Simulation summary

formula, symmetry, system, theory, remark, result
β-gallium oxide, "C2/m, #12", "Co_{Ga} center, charge 0, on the Ga site with 6 O at 1.94 to 2.07 Å, atom: O with 3 Ga at 1.87 to 2.08 Å and 1 Co at 1.93 Å, 1.9 Å from the defect", DFT-r2SCAN, the ground state's spin is unsure, Bader charge of O (ground state) -1.21 e; change in the Bader charge of O (from the perfect crystal) 0.10 e
clean Cu(110) surface, -, "C atom (in C2H6Al; bonded to 3 H and Al, and to Cu of the surface) of the adsorbed product of the step AlMe3 → AlMe2* + Me*, θ = 0.93 nm⁻²", r²SCAN on r²SCAN+rVV10 geometries, the product may have lower forms, "Bader charge of C (ground state) -0.73 e; Bader charge of C (with the core hole, counting its charge) -1.33 e; adsorbate's gain of Bader electrons with the core hole (which overstates the charge transfer) 0.62"
shorted capacitor of tetragonal (P42/nmc) HfO2 (100) between O-ended RuO2(100) electrodes, -, "8 cation planes thick, clamped to the polar phase's lattice, pseudocubic indices, fourfold axis in the plane along the polar phase's long axis, rutile RuO2 strained to fit the film, abrupt single-domain model", r²SCAN+rVV10, not checked against measurements; the film's middle turned polar; an electrode reconstructed, out-of-plane zero-field polarization of the structure in the film's middle (counted from cubic fluorite) 0.5 μC/cm²; electric displacement field in the film's middle 0.7 μC/cm²; out-of-plane strain in the film's middle (relative to the bulk at the same in-plane lattice) -0.3 %
oxidative addition Mo(C₆H₆)(CO)₂(g) + H₂O(g) → MoH(C₆H₆)(OH)(CO)₂(g), -, -, PW6B95-D3(BJ)//ωB97X-D3(BJ), the same calculation in ωB97M-V missed its lab check on transition metals' reaction enthalpies; the path may end in a higher isomer of the product, reaction enthalpy at 298 K -41.0 kJ/mol